{"formula": "low-density a-InGaZnO4 (ρ = 4.75 g/cm³)", "case": "O atom (bonded to 1 In, 1 Ga and 1 Zn; 3.60 Å from the defect) at an O vacancy holding two H (charge 0; as two H on metals; the missing O was bonded to 2 In and 1 Ga; nearest metals Ga at 1.7 Å, In at 2.0 Å, In at 2.4 Å, Ga at 3.3 Å and Zn at 3.8 Å)", "xc": "HSE06 on r2SCAN geometries", "remark": "such values missed their lab check; a learned potential made the glass", "oxygen-17 quadrupolar coupling C_Q [MHz]": 3.88}
{"formula": "I-atom loss on electron ionization of gaseous SrI2 (products: SrI⁺ + I + 2 e⁻)", "xc": "ωB97M-V//ωB97X-D3(BJ)", "remark": "not checked against measurements", "thermochemical onset at 0 K [eV]": 9.22}
{"formula": "amorphous In-Ga-Zn oxide (In:Ga:Zn = 4:2:3)", "case": "O atom (bonded to 3 In; to 4 In without the defect; 2.94 Å from the defect) at an O vacancy holding two H (charge +2; as one H on metal and a hydroxyl; the missing O was bonded to 3 In; nearest metals In at 2.1 Å, In at 2.5 Å, Zn at 2.8 Å, In at 2.9 Å and Zn at 3.4 Å)", "xc": "r2SCAN", "remark": "such values missed their lab check; a learned potential made the glass; the sign means little, as η is near 1", "oxygen-17 quadrupolar coupling C_Q [MHz]": -2.57, "asymmetry parameter η of the electric field gradient tensor": 0.97}
{"formula": "amorphous In-Ga-Zn oxide (In:Ga:Zn = 2:2:1)", "case": "O atom (bonded to 1 Ga and 2 Zn at 1.82 to 1.94 Å), defect-free, quenched sample 7", "xc": "HSE06 on r2SCAN geometries", "remark": "such values missed their lab check; a learned potential made the glass", "oxygen-17 quadrupolar coupling C_Q [MHz]": 4.81}
{"formula": "beta-Si3N4", "sg": "P63/m", "case": "Hf on Si's site next to O on N's site, charge -3, C1 but nearly Cs symmetry, atom: the defect's O, with 1 Si and 1 Hf as neighbours", "xc": "r2SCAN", "Einstein frequency along the stiffest axis (all other atoms fixed) [1/cm]": 821, "Einstein-oscillator wavenumber ν̃_E for one atom vibrating along its second-stiffest axis in an otherwise rigid lattice [1/cm]": 485, "lowest principal Einstein frequency of the atom with the rest of the lattice held fixed [1/cm]": 292}
{"formula": "dissociation of SnF3I into SnF3 and I in the gas phase", "xc": "ωB97M-V//ωB97X-D3(BJ)", "remark": "not checked against measurements", "bond dissociation energy at 0 K [eV]": 2.38}
{"formula": "clean GaN(10-10)", "case": "C atom (in C2H3O2; bonded to 3 H and C) of reacted acetic acid (split into C2H3O2 (on Ga) and H (on N)), areal coverage of 1.01 per square nanometer", "xc": "r2SCAN+rVV10", "remark": "other products may be lower", "length of the C–H bond [Å]": 1.09, "C–C bond length [Å]": 1.49, "height above the topmost non-hydrogen atom of the adsorbate-free surface [Å]": 3.5}
{"formula": "polar orthorhombic (Pca21) Hf0.5Zr0.5O2 with Ca on 3.12% of the cation sites and compensating vacancies on 1.56% of the O sites", "case": "(111) film at 0% biaxial strain, one quasi-random Zr16Hf15CaO63 cell, single domain, axis 1 the long one and 3 along the polarization as counted from fluorite", "xc": "LDA", "remark": "not checked against measurements", "piezoelectric coefficient e33 [C/m²]": -1.48, "piezoelectric coefficient e31 [C/m²]": -0.87, "piezoelectric coefficient e32 [C/m²]": -1.49, "piezoelectric coefficient e15 [C/m²]": -0.11, "piezoelectric coefficient e24 [C/m²]": 0.72}
{"formula": "2H-tungsten diselenide", "sg": "P63/mmc, hexagonal", "case": "Ta-on-W substitution (Ta_W), 2H polytype, at the measured lattice, charge -1, atom: Se with 2 W at 2.53 Å and 1 Ta at 2.56 Å, 2.6 Å from the defect", "xc": "r2SCAN ΔSCF", "remark": "such values missed their lab check, which had only other elements", "Se 3d core-level binding energy shift from the defect-free crystal [eV]": -0.61, "initial-state Se 3d binding-energy shift with respect to the pristine crystal [eV]": -0.64, "final-state contribution to the Se 3d core-level shift relative to the perfect crystal [eV]": 0.03}
{"formula": "vanadium disilicide (10-10) surface", "sg": "P6222, hexagonal", "case": "outer planes as cut: V/Si2/Si/V2 at depths of 0.0/0.6/1.3/2.0 Å", "xc": "rev-vdW-DF2", "remark": "not checked against measurements", "E_surf (at mid-range chemical potentials) [J/m^2]": 2.73, "E_surf (Si-poor limit) [J/m^2]": 2.64, "E_surf (Si-rich limit) [J/m^2]": 2.81}
{"formula": "YSn2", "sg": "Cmcm, orthorhombic", "case": "crystal structure from r2SCAN, cell edges c, a, b in order of increasing length", "xc": "r2SCAN", "G/A (ballistic) across (001) [×10¹⁵ S/m²]": 0.549, "G/A (ballistic) across (100) [×10¹⁵ S/m²]": 0.450, "G/A (ballistic) across (010) [×10¹⁵ S/m²]": 0.377, "G/A (ballistic) across (110) [×10¹⁵ S/m²]": 0.447, "G/A (ballistic) across (101) [×10¹⁵ S/m²]": 0.485, "G/A (ballistic) across (011) [×10¹⁵ S/m²]": 0.549}
{"formula": "NO* adlayer on Si–Ti-terminated C54-TiSi2(131) (cell axes a < b < c)", "case": "A = 1.11 nm²", "xc": "RPBE//rev-vdW-DF2", "remark": "not checked against measurements; at best metastable in rev-vdW-DF2", "mean adsorption energy per adsorbate at 9.0 per nm² (negative values mean binding) [eV]": -1.59}